First-principles data

platinum palladium germanide PtPd3Ge4 (space group Pm), -1% biaxial strain in the (001) plane; DFT-PBE; density of states within about 0.2 eV of the Fermi energy 0.328 states/eV per atom; E_strain 1.713 meV/atom; average in-plane stress (tensile positive) -1.540 GPa
ZrNbCN (space group P4/mmm); DFT-PBEsol; density of states at the Fermi energy 0.350 states/eV per atom; mean magnitude of the group velocity on the Fermi surface 7.913 10⁵ m/s
thallium sodium barium iodide TlNaBa2I6 (space group P4/mmm); DFT-PBE; atomic volume 60.7 Å3/atom
HfZrSnS6 (space group P3m1), +2.25% biaxial strain in the (0001) plane; PBE+D3(BJ); unit-cell parameter a 3.714 Å; c-axis lattice parameter 17.07 Å; crystallographic density Dx 4.729 g/cm³; mean distance to the closest neighbouring atom 2.576 Å; shortest Hf nearest-neighbour distance 2.561 Å; longest center-to-vertex distance in the Hf coordination polyhedron 2.561 Å
Gd-Rh-Al compound Gd3Rh3Al8 (space group Immm); PBE+U; atomic volume 18.9 Å3/atom
hexagonal titanium diboride; DFT-PBE (remark: doubtful); free-carrier plasma energy averaged over all directions 3.559 eV; bare in-plane plasma frequency ωp,ab 3.662 eV; c-axis Drude plasma frequency 3.343 eV
Cr2NF (space group R-3m); MACE-MPA-0 (machine-learned potential); elastic stiffness coefficient c11 55.66 GPa; elastic stiffness coefficient c12 38.59 GPa; elastic stiffness coefficient c13 6.51 GPa; elastic stiffness coefficient c33 248.3 GPa; elastic stiffness coefficient c44 0.44 GPa
Zn2Cd3S3Se2 (space group R3m), -1.5% uniaxial strain along [1-100]; PET-OMAD-S (machine-learned potential); E_strain 0.965 meV/atom; uniaxial stress (tension positive) -0.853 GPa